First-principles data

We ran PBEsol on GeSiO4 (space group P21) and found that its formation energy per atom is -2.28 eV per atom.
When CsRbSnCl6 (space group F-43m) is calculated with MS2, the calculated E_gap is 3.11 eV.
We ran PBE on the (11-20) surface of NaSbSSe (space group R3m) (4.1 Å film) and found that its electron affinity (EA) is 2.86 eV.
When AgCu4Al5 (space group Cm) is calculated with PET-OMat-S (machine-learned potential) (remark: without LO-TO splitting), the highest-frequency Γ mode without LO–TO splitting is 365 cm^-1.
We ran revPBE on As_S in K2MnS2 (space group Ibam) (25% As substitution) (remark: not the ground state) and found that its calculated largest gap near E_F is 0.431 eV and its calculated energy separation between the highest filled and lowest empty states is 0.000 eV.
We ran PBE on the (010) surface of AgAlSeTe (space group Cc) (t_film = 13.2 Å) and found that its calculated smallest direct gap is 1.534 eV.
When Ni4GeSi3 (space group Pm) is calculated with PBE, the formation energy per atom is -0.45 eV per atom.
When face-centered cubic iridium is calculated with PBE, the near-Fermi-level density of states (DOS, window half-width ≈ 0.4 eV) is 0.905 states/eV per atom.
When the (110) surface of RuNi (space group P4/mmm) (5.4 Å film) is calculated with PBEsol, the surface energy is 2.93 J m⁻².
We ran r²SCAN on V_C[0] (next to 6 Ti) in ZrTi2C3 (space group P-3m1) (24-atom supercell) and found that its near-Fermi-level density of states (DOS, window half-width ≈ 0.4 eV) is 0.228 states/eV per atom.
When the (100) surface of Pb6S5Se (space group C2/m) (t_film = 12.6 Å) is calculated with HSE06@PBE, the electron affinity (EA) is 3.36 eV.
When ordered Al0.5Ga1.5O3 (space group Cm) is calculated with MS2 (remark: doubtful: it includes the strain energy of another functional's geometry), the formation energy per atom is -2.13 eV per atom.
When the (001) surface of rock-salt nickel oxide (t_film = 6.1 Å) is calculated with PBEsol+U (remark: doubtful), the calculated E_gap is 0.00 eV. Measurements on bulk NiO (NaCl type, Fm-3m) find a band gap of 4.0 eV (approximate experimental value).
We ran SevenNet-0+D3(BJ) (machine-learned potential) on a sheet of ordered In0.75Ga0.25Te0.25Se0.75 (space group Cm) (1 layer thick) and found that its formation energy per atom is -0.39 eV per atom.
We ran rSCAN on ordered LiZnAs0.75P0.25 (space group P-43m) and found that its calculated largest gap near E_F is 1.369 eV and its calculated energy separation between the highest filled and lowest empty states is 1.369 eV.
When the (0001) surface of GaAlO3 (space group R-3) (t_film = 4.4 Å) is calculated with PET-OMat-S (machine-learned potential), the surface energy is 1.02 J m⁻².
We ran r²SCAN on V_Ag[0] in AgCuAl2 (space group Pmmm) (32-atom supercell) and found that its near-Fermi-level density of states (DOS, window half-width ≈ 0.4 eV) is 0.287 states/eV per atom.
We ran LDA on the (110) surface of B1 yttrium bismuthide (t_film = 11.0 Å) (remark: doubtful: it includes the strain energy of another functional's geometry) and found that its surface energy is 1.17 J m⁻².
When the (001) surface of manganese arsenide (space group Pnma) (t_film = 8.9 Å) is calculated with rev-vdW-DF2, the vacuum work function is 4.88 eV.
When a neutral W-on-Hf antisite in HfTiW4 (space group F-43m) (24-atom cell) is calculated with AM05, the near-Fermi-level density of states (DOS, window half-width ≈ 0.4 eV) is 0.528 states/eV per atom.
We ran LDA on a sheet of β-GaS (space group P63/mmc) (1 layer) and found that its IP is 6.32 eV. As measured, GaS (P63/mmc) has an ionisation energy of 6.5 eV.
When O_N (site 3 of 3) in Ti3Nb2N5 (space group C2/m) (on 1 of 15 sublattice sites) is calculated with PBEsol, the ΔE_sub is -1.48 eV.
We ran EAM (force field) on the (110) surface of Ni2CuAl (space group Pmm2) (t_film = 4.2 Å) and found that its surface energy is 1.48 J m⁻².
We ran SevenNet-0 (machine-learned potential) on ordered Ba0.5Ca0.5SnO3 (space group Fm-3m) and found that its V/N is 14.1 A^3/atom.
We ran PBEsol on the (010) surface of ordered Hf0.5Ti1.5N (space group Amm2) (t_film = 13.9 Å) and found that its calculated E_gap is 0.00 eV.
We ran LDA on the (111) surface of antifluorite Li2S (space group Fm-3m) (16.4 Å film) (remark: doubtful: it includes the strain energy of another functional's geometry) and found that its surface energy is 0.45 J m⁻².
When a neutral Ti vacancy in geikielite (MgTiO3) (space group R-3) (40-atom cell) is calculated with PBEsol, the average outward displacement of the defect's nearest neighbors is 0.235 angstrom and the largest displacement magnitude among host-lattice atoms is 0.353 angstrom.
When N_B in LaRh3B (space group Pm-3m) (on 1 of 8 sublattice sites) is calculated with r²SCAN, the ΔE_sub is 1.70 eV.
When CsSrBrCl2 (space group P4mm) is calculated with GW (G0W0@PBE), the calculated E_gap is 7.21 eV.
We ran PBE on CdZn5Te2SSe3 (space group Cm) (remark: doubtful: it includes the strain energy of another functional's geometry) and found that its mixing enthalpy with respect to Cm CdZn5S3Se3 and Cm CdZn5Te3Se3 is 7.340 meV atom⁻¹.
We ran PBE on Pd3PtSe8 (space group R-3) and found that its near-Fermi-level density of states (DOS, window half-width ≈ 0.4 eV) is 0.571 states/eV per atom.
We ran PBEsol on V_O[0] (next to 2 Ti) in Ba3ZrTi2O9 (space group P-3m1) (30-atom supercell) (remark: doubtful: the moment doesn't fit the electron count, so bands are partly filled on this k-mesh) and found that its total magnetic moment per cell is 1.07 μ_B and its maximum atom-resolved spin moment is 0.135 μ_B.